First-principles data

cubic (B1) Al0.75Sc0.25N with 4.17% cation-site Hf and 4.17% anion-site C substitution, zero pressure, one Al34Sc12Hf2C2N46 SQS / DFT-r2SCAN (remark: the same calculation in r2SCAN+rVV10 missed its lab check) / total energy relative to the wurtzite structure 201.6 meV per formula unit